Computed values

Crystal  Symmetry  Method  Remark  Effective mass of electrons [mₑ]
Cd2Sn2PSb3  C2  HSE06  -  0.03
cubic ordered Na1.25Li0.75O  P-43m, no. 215  mBJ  -  0.59
In2GaAl2N5  Imm2  r²SCAN  -  0.18
Cs2AgRhH6  P-3m1  HISS  -  1.03
Mo3Se3S2Te  P1  r2SCAN+rVV10  doubtful  0.72
CdMg7S5Se3  P3m1  N12  -  0.30
tetragonal Al3P2As  I-4m2, no. 119  LDA  doubtful  0.33
CaGa2S2Te2  C2  LDA  -  0.39
monoclinic CuAuK2Te2  C2/m, no. 12  r²SCAN  -  0.35
monoclinic ordered CdS0.75Te0.25  Cm, no. 8  LDA  doubtful: the gap is so narrow that the bands may be inverted  0.07
rhombohedral YCdAsSe  R3m, no. 160  r2SCAN+rVV10  -  0.19
rhombohedral AlIn6P7  R3m, no. 160  r²SCAN  -  0.10
Rb5H4Cl  Immm  HSE06  -  0.58
Mg6CdO7  R-3m  PBEsol  -  0.54
triclinic ordered Zn0.5Cd0.5AlI4  P1, no. 1  LDA  -  0.49
monoclinic Zn2Sb2O7  C2/m, no. 12  HSE06  -  0.31
ZrSi5N8  F-43m  r²SCAN  -  0.51
monoclinic AlLuBr4Cl2  C2, no. 5  rVV10  -  0.55
triclinic SrBaB2O5  P1, no. 1  PBEsol  -  0.51
tetragonal ordered NaBeAs0.25P0.75  I4mm, no. 107  r²SCAN  doubtful  0.44
Ba2CaCdC4O12  Pm  r²SCAN  doubtful  1.00
hexagonal ZnNaP  P-6m2, no. 187  TASK  -  0.62
rhombohedral ZrNiF6  R-3, no. 148  EV93  doubtful  1.83
orthorhombic ordered Cs0.5Rb0.5K0.25Na0.75S  Fmm2, no. 42  TASK  -  0.43